Q: What does rev-vdW-DF2 give for YScN2 (Cm) (remark: doubtful: it includes the strain energy of another functional's geometry)?
A: The formation energy is -1.98 eV per atom.

Q: What does DFT (PBEsol) give for C15 ZrNi2?
A: The formation energy is -0.43 eV per atom.

Q: What does PBE+D3(BJ) give for ordered Ge1.5Si1.5N4 (C2) (remark: doubtful: it includes the strain energy of another functional's geometry)?
A: The formation energy is -0.58 eV per atom.

Task: estimate the r2SCAN+rVV10 result for ordered SnS1.5Se0.5 (P2/m) (remark: doubtful: it includes the strain energy of another functional's geometry).
Answer: formation energy -0.55 eV per atom